Computed values

## molybdenum cobalt arsenide (Mo2CoAs3) (space group P21/m, #11)
r2SCAN meta-GGA results
heat of formation: -0.23 eV atom⁻¹

## CeBC (space group Cmcm, #63)
r2SCAN meta-GGA results
heat of formation: -0.47 eV atom⁻¹

## lithium platinum telluride (LiPtTe) (space group P-3m1, #164)
r2SCAN+D4 results
heat of formation: -0.51 eV atom⁻¹

## Al3Ga4Zn3Ge3N13 (space group P63, #173)
r2SCAN meta-GGA results
heat of formation: -0.70 eV atom⁻¹

## MoZn2Al5 (space group P3)
r2SCAN meta-GGA results
heat of formation: -0.16 eV atom⁻¹

## Ca3MgCdO5 (space group I4mm)
r2SCAN meta-GGA results
heat of formation: -2.71 eV atom⁻¹

## SnGeO4 (space group P-421m)
r2SCAN meta-GGA results
heat of formation: -1.80 eV atom⁻¹

## tungsten boride (WB2) (space group R-3m, #166)
r2SCAN meta-GGA results
heat of formation: -0.35 eV atom⁻¹

## zinc scandium nitride (Zn3ScN3) (space group P63/mmc, #194)
r2SCAN meta-GGA results
heat of formation: -0.65 eV atom⁻¹

## bismuth hafnium titanium oxide (BiHf16Ti5O44) (space group P1, #1)
r2SCAN meta-GGA results
heat of formation: -3.53 eV atom⁻¹

## CdTa36Si17C18 (space group P-6m2, #187)
r2SCAN meta-GGA results
heat of formation: -0.55 eV atom⁻¹

## intermetallic Nb4Fe5Al3 (space group R-3m, #166)
r2SCAN meta-GGA results
heat of formation: -0.23 eV atom⁻¹

## La2ONBr (space group I-4m2, #119)
HSE06 hybrid DFT results
heat of formation: -2.45 eV atom⁻¹

## antiperovskite GaNi3N
r2SCAN meta-GGA results
heat of formation: -0.16 eV atom⁻¹

## Ti9GeO20 (space group I-4, #82)
r2SCAN+U results
heat of formation: -3.15 eV atom⁻¹

## B15PN16 (space group Cmc21, #36)
HSE06+D3 results
heat of formation: -1.25 eV atom⁻¹

## cobalt silicide (CoSi) (space group Cmcm, #63)
r2SCAN meta-GGA results
heat of formation: -0.18 eV atom⁻¹
observed: CoSi (P213): formation enthalpy -100 kJ/mol (298 K)

## ThSiC2 (space group P212121)
r2SCAN meta-GGA results
heat of formation: -0.14 eV atom⁻¹

## Mg12As3N5 (space group Ia-3d)
r2SCAN+rVV10 results
heat of formation: -0.81 eV atom⁻¹

## gold hafnium telluride (AuHf4Te8) (space group P-3m1, #164)
r2SCAN meta-GGA results
heat of formation: -0.82 eV atom⁻¹

## indium aluminum oxide (In3AlO6) (space group Ia-3, #206)
HSE06 hybrid DFT results
heat of formation: -1.94 eV atom⁻¹

## Ta4Ni2Pt3 (space group Imm2)
r2SCAN meta-GGA results
heat of formation: -0.50 eV atom⁻¹

## K6Si2H5S4F (space group P21, #4)
HSE06 hybrid DFT results
heat of formation: -0.98 eV atom⁻¹

## Li2V6C11 (space group Fmmm)
r2SCAN meta-GGA results
heat of formation: -0.29 eV atom⁻¹